Calculated properties

DFT-HSE06 run on V_O near the SiO2/Al0.25Ga0.75N interface on the polar faces of Al0.25Ga0.75N, 5.9 Å into the amorphous SiO2 from interface 1, the metal face, (0001), of Al0.25Ga0.75N against SiO2, total charge +1, reaction: among the atoms of Si-H-Si, a step that breaks O-Si and Si-H and forms Ga-O and O-H (remark: one path at one site in one model; a more direct path may be much lower; may include a change elsewhere in the stack; more than one step, with one saddle converged; not checked against measurements) finished: activation barrier in the forward direction = 3.75 eV, reverse reaction barrier = 0.56 eV
DFT-r2SCAN run on silicon dangling bond back-bonded to three carbon atoms near the interface of SiO2 with the (11-20) face of 4H-SiC, 0.8 Å into the 4H-SiC from interface 1, total charge +1, reaction: Si-H + H on an anion → bare Si + H2 (remark: one path at one site in one model; the H2 is bound to the site; the same calculation in HSE06 missed its lab check) finished: activation barrier in the forward direction = 0.85 eV, reverse reaction barrier = 0.06 eV, energy of reaction (final minus initial state) = 0.79 eV
DFT-r2SCAN run on Si2=N• dangling bond near the Si3N4/polar Al0.25Ga0.75N interfaces, 2.4 Å into the amorphous Si3N4 from interface 2, the N face, (000-1), of Al0.25Ga0.75N against Si3N4, total charge 0, reaction: N-H + H′2 → N-H′ + HH′ (remark: one path at one site in one model; an end point may not be fully relaxed; more than one step, with one saddle converged; not checked against measurements) finished: activation barrier in the forward direction = 1.16 eV
DFT-HSE06 run on regular near-interface Si–Si bond in SiO2/Si0.75Ge0.25(001) (Si0.75Ge0.25 pseudomorphic to Si), 1.5 Å into the Si0.75Ge0.25 from interface 1, total charge 0, reaction: Si-Si + H2 → Si-H + H-Si (remark: one path at one site in one model; not checked against measurements) finished: activation barrier in the forward direction = 1.12 eV, reverse reaction barrier = 1.44 eV, energy of reaction (final minus initial state) = -0.32 eV
HISS run on O monovacancy close to the am-SiO2/beta-Ga2O3(-201) heterointerface, 0.4 Å into the amorphous SiO2 from interface 1, total charge +1, reaction: H in the O vacancy → the vacancy + H on a nearby anion (remark: one path at one site in one model; an end point may not be fully relaxed; more than one step, with one saddle converged; the path dips below its start; not checked against measurements) finished: activation barrier in the forward direction = 3.07 eV
DFT-r2SCAN run on Ge DB with Ge_2O backbonding near the Al2O3/Ge(001) interface, 0.9 Å into the Ge from interface 1, the upper (001) face of Ge against Al2O3, total charge -1, reaction: Ge-H + H in a bond of the channel → bare Ge + H2 (remark: one path at one site in one model; the reactants have a lower arrangement; not checked against measurements) finished: activation barrier in the forward direction = 0.51 eV, energy of reaction (final minus initial state) = -1.14 eV
DFT-HSE06 run on O vacancy near the Si(001)/SiO2 boundary (model no. 3), 0.9 Å into the Si from interface 1, total charge 0, reaction: Si-Si + H2 → Si-H + H-Si (remark: one path at one site in one model; not checked against measurements) finished: activation barrier in the forward direction = 1.48 eV, reverse reaction barrier = 2.07 eV, energy of reaction (final minus initial state) = -0.59 eV
DFT-HSE06 run on near-interface C dangling bond (C_3 back-bonds) at SiO2/diamond(111), 0.7 Å into the diamond from interface 1, total charge 0, reaction: C• + HF → C-F + H (remark: one path at one site in one model; not checked against measurements) finished: activation barrier in the forward direction = 3.24 eV, reverse reaction barrier = 1.07 eV, energy of reaction (final minus initial state) = 2.17 eV
DFT-HSE06 run on O monovacancy close to the am-Al2O3/beta-Ga2O3(-201) heterointerface, 3.1 Å into the β-Ga2O3 from interface 2, total charge +1, reaction: H in the O vacancy → the vacancy + H on a nearby anion (remark: one path at one site in one model; not checked against measurements) finished: activation barrier in the forward direction = 2.28 eV, reverse reaction barrier = 1.20 eV, energy of reaction (final minus initial state) = 1.08 eV
r2SCAN+rVV10 run on near-interface As-Ga3 dangling bond for HfO2 on GaAs(110), 1.2 Å into the GaAs from interface 2, the lower (110) face of GaAs against HfO2, total charge 0, reaction: As• + NH3 → As-NH2 + H (remark: one path at one site in one model; the released atom ends up bonded, not free; more than one step, with one saddle converged; not checked against measurements) finished: activation barrier in the forward direction = 2.26 eV
HISS run on O vacancy near the interface between amorphous HfO2 and monolayer WSe2, HfO2 on top, 1.5 Å into the amorphous HfO2 from interface 2, total charge +1, reaction: H in the O vacancy → the vacancy + H on a nearby anion (remark: one path at one site in one model; may include a change elsewhere in the stack; not checked against measurements) finished: activation barrier in the forward direction = 2.45 eV, reverse reaction barrier = 0.64 eV, energy of reaction (final minus initial state) = 1.81 eV
RPBE run on a Ge dangling bond (backed by two Ge and one O) near the interface of HfO2 on Ge(001), 0.4 Å into the Ge from interface 2, the lower (001) face of Ge against HfO2, total charge 0, reaction: Ge• + H2O → Ge-OH + H (remark: one path at one site in one model; the start was held apart, and is no minimum; the released atom ends up bonded, not free; may include a change elsewhere in the stack; more than one step, with one saddle converged; the path dips below its start; not checked against measurements) finished: activation barrier in the forward direction = 0.75 eV
DFT-r2SCAN run on near-interface V_O, monoclinic HfO2(001) on amorphous SiO2, 6.0 Å into the amorphous SiO2 from interface 1, total charge 0, reaction: Si-Si + HCl → Si-Cl + H-Si (remark: one path at one site in one model; the reactants have a lower arrangement; not checked against measurements) finished: activation barrier in the forward direction = 1.18 eV, energy of reaction (final minus initial state) = -0.73 eV
r2SCAN+rVV10 run on a Ge dangling bond (backed by two O and one Ge) near the interface of GeO2 on Ge(001) (model 2), 1.1 Å into the amorphous GeO2 from interface 1, total charge 0, reaction: Ge-H + HF → Ge-F + H2 (remark: one path at one site in one model; not checked against measurements) finished: activation barrier in the forward direction = 1.57 eV, reverse reaction barrier = 1.25 eV, energy of reaction (final minus initial state) = 0.32 eV
LC-ωPBE run on Si₂Ge-back-bonded Ge dangling bond near the interface of SiO2 with strain-free Si0.25Ge0.75(001), 0.9 Å into the Si0.25Ge0.75 from interface 1, total charge 0, reaction: Ge• + HF → Ge-F + H (remark: one path at one site in one model; the released atom ends up bonded, not free; an end point may not be fully relaxed; not checked against measurements) finished: activation barrier in the forward direction = 1.62 eV
DFT-r2SCAN run on near-interface O vacancy in the Al-doped HfO2/SiO2/Si(001) gate stack, 0.8 Å into the amorphous SiO2 from interface 2, the first interface of SiO2 with HfO2, total charge 0, reaction: Si-Si + a free H atom → Si• + H-Si, or a bridge of H (remark: one path at one site in one model; may include a change elsewhere in the stack; the start is hardly a minimum; not checked against measurements) finished: activation barrier in the forward direction = 0.03 eV, energy of reaction (final minus initial state) = -0.93 eV